First-principles data

Compound  Space group  System  Method  Remark  Spin density integrated over the atom's Voronoi cell [electrons]
HfO2  Pca21  Si on Hf's site next to Y on Hf's site, charge 0, spin 1/2, about C1 symmetry, nucleus: Hf with 7 O at 2.08 to 2.34 Å, 3.38 Å from the atom with the most spin  PBEsol on HSE06 geometries  a lower, rearranged state exists; the electron may be partly the host's own  -0.001